Q: What does r2SCAN+U give for CuFe2V3O12 [P-1]?
A: The density is 3.71 g/cm³ and the energy above competing phases is 48 meV/atom.

Task: estimate the DFT (r2SCAN) result for YHf2N3 [P63mc].
Answer: density 10.85 g/cm³, cohesive energy 7.14 eV/atom and states at Fermi level 0.128 per eV per atom

Q: What does DFT (r2SCAN) give for silver(I) sulfide [No. 63]?
A: The density is 6.73 g/cm³, the energy above competing phases is -46 meV/atom and the cohesive energy is 3.01 eV/atom.
Measurements on Ag2S (P21/c) find a cohesive energy of 3.03 eV per atom (heats of formation). Measurements on Ag2S (acanthite/argentite) find a density of 7.248 g/cm³.

Task: estimate the DFT (r2SCAN) result for Y2MgPd3 [P-3m1].
Answer: density 7.28 g/cm³, energy above competing phases 32 meV/atom, cohesive energy 4.53 eV/atom and states at Fermi level 0.48 per eV per atom

Task: estimate the r2SCAN+rVV10 result for ordered GeSe0.5S0.5 [No. 26].
Answer: density 4.75 g/cm³, energy above competing phases 31 meV/atom and cohesive energy 3.72 eV/atom

Q: What does DFT (r2SCAN) give for YPd intermetallic [No. 63]?
A: The density is 7.26 g/cm³, the energy above competing phases is -61 meV/atom, the cohesive energy is 5.04 eV/atom and the states at Fermi level is 0.65 per eV per atom.

Task: estimate the r2SCAN+rVV10 result for ZrTeS [No. 156].
Answer: density 5.15 g/cm³, energy above competing phases 7 meV/atom, cohesive energy 5.27 eV/atom and states at Fermi level 0.04 per eV per atom

Q: What does DFT (r2SCAN) give for the rubidium scandium oxide Rb2Sc4O7 [No. 162]?
A: The density is 4.05 g/cm³, the energy above competing phases is 31 meV/atom and the cohesive energy is 6.16 eV/atom.

Task: estimate the rev-vdW-DF2 result for MoTeSe [No. 164].
Answer: density 7.32 g/cm³ and energy above competing phases 27 meV/atom

Q: What does DFT (r2SCAN) give for TaW [Imma]?
A: The density is 17.99 g/cm³, the energy above competing phases is -3 meV/atom, the cohesive energy is 8.07 eV/atom and the states at Fermi level is 0.68 per eV per atom.

Q: What does DFT (r2SCAN) give for Fe5Ir4 intermetallic [No. 139]?
A: The density is 14.65 g/cm³, the energy above competing phases is 138 meV/atom, the cohesive energy is 5.81 eV/atom and the states at Fermi level is 0.76 per eV per atom.

Task: estimate the r2SCAN+U result for the yttrium tungsten oxide Y2W2O7 [No. 12].
Answer: density 7.98 g/cm³ and energy above competing phases 52 meV/atom

Task: estimate the DFT (r2SCAN) result for Sc6Ni2In intermetallic [No. 71].
Answer: density 4.52 g/cm³, energy above competing phases 3 meV/atom, cohesive energy 4.38 eV/atom and states at Fermi level 0.94 per eV per atom

Q: What does r2SCAN+rVV10 give for Y5Se4S [R-3m]?
A: The density is 5.70 g/cm³, the energy above competing phases is 11 meV/atom, the cohesive energy is 5.65 eV/atom and the states at Fermi level is 0.50 per eV per atom.

Task: estimate the r2SCAN+U result for the lanthanum nickel titanium oxide La2NiTiO6 [No. 148].
Answer: density 6.59 g/cm³ and energy above competing phases 7 meV/atom

Q: What does DFT (r2SCAN) give for aluminium [No. 225]?
A: The density is 2.80 g/cm³, the energy above competing phases is 0 meV/atom and the states at Fermi level is 0.37 per eV per atom.
When Al (Fm-3m) is measured, the density is 2.7 g/cm³ (fcc).

Task: estimate the DFT (r2SCAN) result for PdSn intermetallic [No. 194].
Answer: density 9.29 g/cm³, energy above competing phases 18 meV/atom, cohesive energy 4.17 eV/atom and states at Fermi level 0.45 per eV per atom

Q: What does r2SCAN+U give for the cadmium platinum oxide CdPt3O6 [No. 65]?
A: The density is 11.23 g/cm³.

Task: estimate the r2SCAN+U result for Cu3MgAs4O14 [No. 1].
Answer: density 4.46 g/cm³ and energy above competing phases 20 meV/atom

Q: What does DFT (r2SCAN) give for BiTiNbO6 [P1]?
A: The density is 6.12 g/cm³, the energy above competing phases is 10 meV/atom and the cohesive energy is 6.02 eV/atom.

Q: What does DFT (r2SCAN) give for 4H-carborundum?
A: The density is 3.23 g/cm³, the energy above competing phases is -294 meV/atom and the cohesive energy is 6.44 eV/atom.
Measurements on it find a density of 3.21 g/cm³ (mixed 4H and 6H, ceramic, sintered with 1.5 wt% C added, about 0.6 wt% O in powder). Measurements on SiC (phase not stated) find a cohesive energy of 283 kcal/mol (heat of vaporization).

Q: What does DFT (r2SCAN) give for inverse Heusler Co2FeAl?
A: The density is 7.19 g/cm³, the energy above competing phases is 222 meV/atom, the cohesive energy is 4.60 eV/atom and the states at Fermi level is 0.68 per eV per atom.

Task: estimate the DFT (r2SCAN) result for the magnesium nickel germanide Mg2NiGe [No. 11].
Answer: density 4.52 g/cm³, energy above competing phases 112 meV/atom, cohesive energy 3.23 eV/atom and states at Fermi level 0.38 per eV per atom

Q: What does DFT (r2SCAN) give for the thorium titanium oxide ThTiO4 [No. 141]?
A: The density is 6.38 g/cm³, the energy above competing phases is 32 meV/atom and the cohesive energy is 7.37 eV/atom.

Task: estimate the r2SCAN+U result for the sodium ruthenium vanadium oxide NaRu2V3O12 [No. 2].
Answer: density 3.94 g/cm³ and energy above competing phases 87 meV/atom

Q: What does DFT (r2SCAN) give for Ca2LaGeN [P4/mmm]?
A: The density is 4.39 g/cm³, the energy above competing phases is -26 meV/atom, the cohesive energy is 4.43 eV/atom and the states at Fermi level is 0.02 per eV per atom.

Q: What does rev-vdW-DF2 give for potassium tetrafluoropalladate(II) [No. 12]?
A: The density is 3.56 g/cm³ and the energy above competing phases is -22 meV/atom.

Task: estimate the DFT (r2SCAN) result for Sm2Si2O7 [P21/c].
Answer: density 5.89 g/cm³ and energy above competing phases -24 meV/atom
Measurements on it find a density of 5.2 g/cm³ (monoclinic).

Q: What does r2SCAN+U give for the chromium titanium oxide Cr2TiO5 [No. 63]?
A: The density is 4.35 g/cm³ and the energy above competing phases is 43 meV/atom.

Task: estimate the DFT (PBEsol) result for the calcium cobalt tantalum oxide Ca2CoTaO6 [No. 11].
Answer: density 6.29 g/cm³ and energy above competing phases 63 meV/atom

Q: What does r2SCAN+rVV10 give for ordered CdTe0.75S0.25 [No. 31]?
A: The density is 5.61 g/cm³, the energy above competing phases is 14 meV/atom and the cohesive energy is 2.56 eV/atom.

Q: What does DFT (r2SCAN) give for the zirconium iron silicide ZrFe4Si2 [No. 58]?
A: The density is 6.55 g/cm³, the energy above competing phases is 19 meV/atom, the cohesive energy is 5.22 eV/atom and the states at Fermi level is 0.53 per eV per atom.
In experiments on ZrFe4Si2 (P42/mnm), the density is 6.63 g/cm³.